DFT results

| Crystal | Symmetry | Case | Method | Remark | Result |
|---|---|---|---|---|---|
| lutetium-doped Hf0.5Zr0.5O2 in the polar Pca2_1 phase, Lu on 6.25% of cation sites with compensating V_O on 1.56% of O sites | - | (111) film, -2% biaxial strain, Hf15Zr15Lu2O63 SQS cell, homogeneous polarization switching via Pbcm with O crossing the cation planes | HSE06 on r2SCAN+rVV10 geometries | not checked against measurements | energy barrier for polarization reversal 167.9 meV per formula unit |
| CH3CHCH2 adsorbed on Rh(100) | - | - | optB88-vdW//rev-vdW-DF2 | the same calculation in rev-vdW-DF2 missed its lab check | chemisorption or physisorption energy (negative if bound) -1.41 eV; ΔE_form (ref. CH4(g) and H2(g)) 1.39 eV |
| alpha-cristobalite SiO2 (101) surface, single silanol coverage 4.9 /nm² | - | reaction O-Ni(EtCp)* + H2O → O-Ni(OH)* + EtCpH (co-reactant's ligand exchange; following O-H* + Ni(EtCp)2 → O-Ni(EtCp)* + EtCpH; the grafted Ni is bonded to one O and one OH of the surface), surface cell area 1.63 nm² | transition-state theory on ωB97M-V//r2SCAN+rVV10 | r2SCAN+rVV10 missed its lab check on barriers; a lower path may exist; the products lie above the transition state | log₁₀ of the first-order rate constant for reaction from the adsorbed state, in s⁻¹, at 300 °C 2.1; log₁₀ of the first-order rate constant for reaction from the adsorbed state, in s⁻¹, at 400 °C 3.6 |
| near-interfacial V_O in an amorphous La2O3/HfO2 bilayer, both layers amorphous | - | 4.1 Å deep in the a-HfO2 layer measured from interface 2, bonded to 3 Hf | r2SCAN | one site in one model; the same calculation in HSE06 missed its lab check | +1/0 trap level above the valence band edge of amorphous La2O3 2.49 eV |
| splitting of surface-bound CH3OH into surface-bound CH2OH and one hydrogen adatom on ruthenium (0001) precovered with methylcyclopentadienyl at an areal density of 1.9 nm⁻² | - | 1.59 nm² surface supercell | harmonic transition-state theory on r2SCAN+rVV10//rev-vdW-DF2 | the same calculation in rev-vdW-DF2 missed its lab check on clean surfaces' barriers; any barrier to entering the layer is left out | base-10 logarithm of the reaction probability per incident gas molecule at 300 °C, if not blocked by the layer -2.5 |
| the aqueous cleavage of the Si-Si bond of SiH-Si at a corner of a ten-atom cage cut from silicon and capped with H, as on a (111) face (a cluster model of silicon) by F⁻ with NH4⁺ | - | 3 further explicit waters, etchant at 1 mol/L, its parts already together, direct path with no adduct | ωB97M-V/SMD//B3LYP-D4 | this method missed its lab check; rough, as its top isn't a saddle; B3LYP-D4 and ωB97M-V disagree, so the saddle may be misplaced | gas-phase electronic contribution to the activation free energy at 25 °C 53.1 kJ mol⁻¹; implicit solvation contribution to the free energy barrier at 25 °C 1.3 kJ mol⁻¹; ZPE correction to the activation free energy at 25 °C 3.0 kJ mol⁻¹; thermal enthalpy component of the free energy barrier at 25 °C 2.7 kJ mol⁻¹; −TΔ‡S (25 °C) 50.2 kJ mol⁻¹ |
| monoclinic hafnium oxide | P2_1/c | pair made of a tin atom occupying a hafnium lattice site and a titanium atom occupying a hafnium lattice site (Sn_Hf–Ti_Hf), charge -1, spin 1/2, about C1 symmetry, nucleus: Sn with 6 O at 2.02 to 2.20 Å, part of the defect, 3.18 Å from the atom with the most spin | HSE06 | the isotropic part lacks core polarization | tin-119 hyperfine tensor eigenvalue with the smallest absolute value -258 MHz; intermediate-magnitude principal component of the tin-119 hyperfine interaction -259 MHz; largest-magnitude principal value of the ¹¹⁹Sn hyperfine tensor -264 MHz |
| the aqueous cleavage of the Si-O bond of Si(OSiH3)(OH)F-OSiH3 (a cluster model of SiO2) by HO2⁻ (keeping its O-O bond) | - | 3 further explicit waters, etchant at 1 mol/L, associative path | ωB97M-V/SMD//B3LYP-D4 | this method missed its lab check; the change with temperature is unreliable | ΔG‡ at 80 °C (maximum rise in G from the reactants or any prior minimum) 69.7 kJ mol⁻¹; log10 of the reaction rate per bond in 1/s from the Eyring equation at 80 °C with 1 M etchant 2.6 |
| W (tungsten) | Im-3m | Re randomly substituted for W, c = 25.0/100 per lattice site, no phonons, direction-averaged | PBEsol + Kubo-Greenwood | spin-orbit coupling, which is left out, would probably raise it | residual electrical resistivity 12.7 μΩ cm; ρ_res/c (c = defect concentration) 0.51 μΩ cm per % of sites |
| the gas-phase protolysis Cu(dmap)2 + CH3OH → Cu(CH3O)(dmap) + Hdmap | - | Hdmap: 1-dimethylamino-2-propanol, dmap: 1-dimethylamino-2-propoxide | transition-state theory with Eckart tunneling on ωB97M-V//ωB97X-D3(BJ) | this method missed its lab check on rates; in ωB97M-V at 300 °C it's limited by the products' separation, so only an upper bound; overstated, as the saddle lies below the reactants | log10 k at 100 °C (high-pressure limit, k in cm³ molecule⁻¹ s⁻¹) -19.7; log10 k at 200 °C (high-pressure limit, k in cm³ molecule⁻¹ s⁻¹) -17.0; log10 k at 300 °C (high-pressure limit, k in cm³ molecule⁻¹ s⁻¹) -15.3; log10 k at 400 °C (high-pressure limit, k in cm³ molecule⁻¹ s⁻¹) -14.8 |
| HfZrO4 (HZO) | Pc | pair made of a silicon atom occupying a hafnium lattice site and a tantalum atom occupying a hafnium lattice site (Si_Hf–Ta_Hf), polar orthorhombic phase, Hf and Zr in alternate (001) planes, charge +1, C1 symmetry, local vibrational mode: the 2nd highest of 3, mostly of atoms other than the defect's Si | r2SCAN | its lab check passed, but had no case like this | harmonic vibrational frequency 879 cm⁻¹; harmonic wavenumber for ²⁸Si → ³⁰Si isotopic substitution at the Si atom of the defect 877 cm⁻¹; harmonic frequency ω with an O atom 1.67 Å away from the defect's Si labeled as ¹⁸O instead of ¹⁶O 850 cm⁻¹ |
| rhombohedral lanthanum aluminate | R-3c | interstitial fluorine (F_i) diffusion, path: the lowest for long-range travel within one plane, charge +1 | r2SCAN | rough, as the host's stress is far from linear; depends on the cell's size; a rival form or path lies close; not checked against measurements | energy barrier to migration with the cell volume changed hydrostatically by -1.5% 2.002 eV; energy barrier to migration with the cell volume changed hydrostatically by +1.5% 1.931 eV; migration barrier Em (ε_biaxial = +2%, (001) plane) 1.998 eV |
| C (carbon) | Fd-3m | C interstitial at the perfect 60° dislocation, Burgers vector 1/2⟨110⟩, line along ⟨110⟩, glide plane (111), core structure: glide set, with a 5/7 ring and its core atoms paired along the line, one defect per 10.1 Å of line | HSE06 on r2SCAN geometries | the same calculation in r2SCAN missed its lab check in Si | dislocation binding energy for a Fermi level 0.05 eV above the valence band maximum, positive if attractive 7.89 eV; dislocation binding energy for a Fermi level 4.3 eV above the valence band maximum, positive if attractive 9.47 eV |
| AlAs (aluminum arsenide) | - | germanium atom occupying an aluminum lattice site (Ge_Al), spin state with total moment 0 μB for defect charge +1 and 1 μB for defect charge 0 | HISS | such values missed their lab check | Franck–Condon energy EFC in final charge state +1, from the ground-state geometry of initial charge state 0 0.25 eV; S (q = +1, from the q = 0 geometry) 9.4; ħω_eff, charge state q = +1, along the +1/0 configuration coordinate 25 meV; Franck–Condon energy EFC in final charge state 0, from the ground-state geometry of initial charge state +1 0.22 eV; S (q = 0, from the q = +1 geometry) 9.0; ħω_eff, charge state q = 0, along the +1/0 configuration coordinate 22 meV |
| alpha-alumina | R-3c | pair made of a zinc atom occupying an aluminum lattice site and the hydrogen interstitial (Zn_Al–H_i), spin state with total moment 2 μB for defect charge +2 and 1 μB for defect charge +1 | HSE06 | it has rearranged away from the named sites; one vibration describes it poorly; such values missed their lab check | ħω_eff, charge state q = +2, along the +2/+1 configuration coordinate 20 meV; S (q = +1, from the q = +2 geometry) 47; ħω_eff, charge state q = +1, along the +2/+1 configuration coordinate 21 meV; emission linewidth at 0 K for electron capture by the +2 charge state 0.51 eV |
| a-In–Ga–Zn–O with cation ratio In:Ga:Zn = 1:4:1 | - | O vacancy holding one H (charge +1) | r2SCAN | not checked against measurements; a learned potential made the glass; with the core hole its sign may differ; some sites include a lasting rearrangement of the glass | scatter (1σ) of the initial-state O 1s binding-energy shift among 24 sites, each averaged over the O within 4 Å of the defect, relative to the same atoms without it 0.13 eV |
| reaction Mo(CH2CHCH2)Cp(CO)2* → Mo(CH2CCH2)Cp(CO)2* + H* on Mo(321) precovered with 1.8 (Cp) per nm² | - | 1.67 nm² surface supercell | r2SCAN+rVV10//rev-vdW-DF2 | the same calculation in rev-vdW-DF2 missed its lab check on clean surfaces' barriers; the clean surface was searched harder than the layer; it binds differently on the clean surface | change in transition-state energy from the clean surface, with both energies relative to the gas 0.93 eV |
| cubic boron nitride | - | interstitial palladium (Pd_i) diffusion, path: the lowest for long-range travel, charge 0 | HSE06 | not checked against measurements | activation energy for migration 2.27 eV; activation volume for migration (positive when the barrier increases with pressure) 0.0 Å^3; biaxial strain sensitivity of the activation energy for migration, (001) plane, tension positive, signed minimum over orientations -54 meV/%; strain derivative of the migration barrier for biaxial strain in the (001) plane (tensile positive), maximum over orientations 57 meV/%; (∂Em/∂ε)_min over orientations, uniaxial stress along [110], tension positive -98 meV/%; upper limit over orientations of the slope of hopping barrier versus tensile strain, uniaxial loading along [110] 95 meV/% |
| near-interface Ga dangling bond (N3 backbonds) + OH, SiO2 on polar Al0.25Ga0.75N | - | 0.6 Å from interface 1 on the Al0.25Ga0.75N side, metal-face Al0.25Ga0.75N(0001) in contact with SiO2 | r2SCAN | one site in one model; shallow levels aren't counted; a lower structure may be missing; the passivant also bonds to other atoms | stable charge from the valence band maximum to the conduction band minimum of Al0.25Ga0.75N 0.00 e |
| bare (0001)-oriented rhenium surface | - | ordered monolayer of the amine C6H7N (R-NH2 → RNH2*, R = phenyl), 3.81 × 10¹⁴ molecules/cm², 2 per cell | BEEF-vdW on rev-vdW-DF2 geometries | not checked against measurements | Φ_bare 5.23 eV |
| N vacancy with added OH near the interface of Al2O3 on GaN(0001) | - | d = 1.5 Å into GaN, interface 1: Ga-polar GaN(0001)/Al2O3 | r2SCAN | one site in one model; the passivant doesn't stay bonded at the defect; the same calculation in HSE06 missed its lab check | +2/0 trap level above the GaN valence band edge 1.48 eV |
| polar orthorhombic (Pca21) HfO2 with Al on 6.25% of the cation sites and H on 3.12% of the anion sites | - | fully relaxed (zero stress), one Hf30Al2O62H2 SQS realization, single ferroelectric domain, Voigt axes 1 ∥ long lattice vector and 3 ∥ P counted from fluorite | r2SCAN+rVV10 | not checked against measurements | C44 97 GPa; C55 83 GPa; C66 128 GPa |
| 4H-silicon carbide | P6_3mc | pair made of a magnesium atom occupying a silicon lattice site and the oxygen interstitial (Mg_Si–O_i), 4H polytype, charge +1, spin 1/2, on the quasi-cubic site of Si, about C1 symmetry, nucleus: C with 4 Si at 1.87 to 1.90 Å, 2.85 Å from the atom with the most spin | r2SCAN on HSE06 geometries | - | spin density integrated over the atom's Voronoi cell 0.064 electrons |
| zincblende SiGe | - | mercury atom occupying a silicon lattice site (Hg_Si), an ordered alloy, charge -1, spin 1/2, about Cs symmetry, nucleus: Hg with 4 Ge at 2.50 to 2.63 Å, part of the defect, 2.63 Å from the atom with the most spin | DD-PBE0 on HSE06 geometries | sensitive to the k-mesh | spin density integrated over the atom's Voronoi cell 0.107 electrons |